First-principles data

Compound & Space group & Case & Method & Remark & Result \\
\hline
Sr2BiI & R-3m, no. 166 & - & PBEsol & - & lowest optical phonon at the zone centre (negative if imaginary) 49.26 cm⁻¹ \\
YHfSb & P4/nmm, no. 129 & (100)-oriented surface, slab thickness = 8.5 Å & HSE06 & - & work function 3.72 eV \\
NaBa3P & P6_3/mmc, no. 194 & - & rev-vdW-DF2 & - & density of states within about 0.4 eV of the Fermi level 1.081 states/eV per atom \\
V3Ag2 & I4/mmm, no. 139 & (110)-oriented surface, slab thickness = 8.5 Å & BLYP & doubtful: it includes the strain energy of another functional's geometry & surface energy 1.29 J/m2 \\
Mg2Cd3S2Se3 & Cm & - & r2SCAN+SOC & - & mean electron mass 0.18 m_e \\
Rb2TeBrCl3I2 & Cm, no. 8 & - & AM05 & doubtful & mean electron mass 0.64 m_e \\
Ta3NbC2N2 & P-6m2, no. 187 & neutral tantalum-on-niobium antisite (Ta_Nb), pure-element reservoirs, 32-atom supercell & PET-OMat-S (machine-learned potential) & - & defect formation energy -0.19 eV \\
Ta5Pt & Cmmm & (010) surface, 6.7 Å film & HSE06 & - & density of states within about 0.2 eV of the Fermi level 0.976 states/eV per atom \\
AgNCO & P21/m & - & r2SCAN+D3(BJ) & doubtful & hole mass (harmonic mean over directions) 1.581 m_e \\
Zr8Ni & I4/mmm & - & r²SCAN & - & volume 21.4 Å³/atom \\
Ti4Zn & I4/mmm, no. 139 & neutral titanium monovacancy (V_Ti) (next to 12 Ti), Ti-rich limit, 25-atom supercell & PET-MAD-S 1.6 (machine-learned potential) & doubtful: it relaxed to a cell whose proportions differ from the given one's by over 8% & defect formation energy 2.05 eV \\
CaRhSb2 & P4/nmm & (100) surface, 6.5 Å film & r²SCAN & - & theoretical band gap 0.00 eV \\
HfTi5In6 & Immm, no. 71 & (001)-oriented surface, slab thickness = 6.3 Å & HSE12 & - & work function 4.32 eV \\
LaNiO3 & R-3c, no. 167 & - & MS-PBEl & - & density of states within about 0.4 eV of the Fermi level 0.269 states/eV per atom \\
CoAg & P-3m1 & Au substituting for Ag (site 3 of 3), 16.7% Au & r²SCAN & - & density of states within about 0.4 eV of the Fermi level 0.671 states/eV per atom; spin polarisation near the Fermi level -62.44 %; net spin moment of the cell 11.32 μB; largest spin moment on one atom 2.026 μB \\
TaWSe4 & Pmma, no. 51 & nanosheet, layer count 2 & r²SCAN & - & density of states within about 0.2 eV of the Fermi level 0.467 states/eV per atom \\
Sr5Mg4Zn & P4/mmm, no. 123 & aluminum at the zinc position (Al_Zn), 1-in-4 replacement & r2SCAN+SOC & doubtful: it includes the strain energy of another functional's geometry & substitution energy -0.01 eV \\
PbSnTe2 & R-3m & (11-20) surface, 9.0 Å film & LDA & doubtful: it includes the strain energy of another functional's geometry & surface energy 0.40 J/m2 \\
CsLiCdO2 & P-1 & (010) surface, 5.6 Å film & HSEsol & - & theoretical smallest direct gap 2.634 eV \\
Sr2FeO3 & Immm, no. 71 & - & r²SCAN & - & lattice constant a 3.550 Å; lattice constant b 3.920 Å; lattice constant c 12.90 Å; density 5.164 g/cm³; mean distance to the nearest neighbour 2.163 Å; shortest distance between two atoms 1.960 Å \\
beta-Y2Si2O7 & - & boron at the silicon position (B_Si), 1-in-6 replacement & DD-r2SCANH & - & theoretical gap between filled and empty levels 4.655 eV; net spin moment of the cell 1 μB; largest spin moment on one atom 0.721 μB \\
Ti4CrPd3 & P4/mmm & - & r²SCAN & - & lattice constant a 2.979 Å; lattice constant c 13.57 Å \\
BaGaSbF & P4/nmm, no. 129 & (100)-oriented surface, slab thickness = 9.6 Å & TM & doubtful: it includes the strain energy of another functional's geometry & surface energy 0.46 J/m2 \\
MgHgZn2Se2S2 & Cm & - & OFR2 & - & energy of mixing from MgHgZn2Se4 and MgHgZn2S4 in the Cm structure 0.516 meV/atom \\
Hf2IrCo2 & P4/mbm, no. 127 & (100)-oriented surface, slab thickness = 9.9 Å & r²SCAN & doubtful & density of states within about 0.2 eV of the Fermi level 0.675 states/eV per atom \\
IrAsTe & - & slab cut parallel to the (010) plane, around 12 angstroms thick, outermost tellurium swapped out for selenium & GW (G0W0@PBE) & - & theoretical band gap 1.28 eV \\
La2Ni4P3 & I-4m2 & (100) surface, 7.9 Å film & HSE06 & - & density of states within about 0.2 eV of the Fermi level 0.427 states/eV per atom \\
pyrite-type MgO2 & - & (110)-oriented surface, slab thickness = 6.8 Å & r²SCAN & - & surface energy 1.97 J/m2 \\
La2Sb & Pnma, no. 62 & (001)-oriented surface, slab thickness = 15.7 Å & r²SCAN & - & mean distance to the nearest neighbour 3.287 Å; distance between the film's outermost nuclei 14.57 Å; shortest distance between two atoms 3.157 Å \\
HfWO5 & Cc, no. 9 & niobium at the tungsten position (Nb_W), 1-in-4 replacement & PBEsol & - & substitution energy -0.09 eV \\
CaCdV2O7 & C2, no. 5 & - & LDA & doubtful & hole mass (harmonic mean over directions) 3.155 m_e \\
CdSnZnO3 & P2_1/m, no. 11 & neutral zinc-on-cadmium antisite (Zn_Cd), pure-element reservoirs, 24-atom supercell & LDA & doubtful: it includes the strain energy of another functional's geometry & defect formation energy -0.03 eV \\